crystal; symmetry; theory; phonon free energy at 50 K [meV/atom]; phonon free energy at 100 K [meV/atom]; phonon free energy at 200 K [meV/atom]; phonon free energy at 298 K [meV/atom]; phonon free energy at 600 K [meV/atom]; phonon free energy at 1000 K [meV/atom]
Ba2Pt; #166; r2SCAN+rVV10; 10; -1; -39; -90; -290; -616
BBr2KO3Zn2; #155; DFT-r2SCAN; 63; 58; 40; 13; -106; -318